Simulation summary

| Compound | Space group | Method | Result |
|---|---|---|---|
| NaAcSb2S | P4/nmm | r2SCAN+rVV10 | magnetic moment 0.00 μB per atom |
| TlAcSe2 | R-3m | hybrid DFT (HSE06) | calculated band gap 2.46 eV |